DFT results

Task: estimate the r2SCAN+rVV10 result for AlN(10-10), with one OH on each top Al and one H on each top N, after adsorbing 4.3 HCl per nm² (0.93 nm² cell) (remark: a rebuilt layer, which a real surface needn't reach; from a provisional projection; the starting surface has a lower form).
Answer: back-bond strength as mean ICOHP before modification, N–Al bonds that stay intact at surface N bonding to 1 added H -5.66 eV and mean ICOHP per intact N–Al back bond in the modified surface, surface N carrying 1 added H -5.47 eV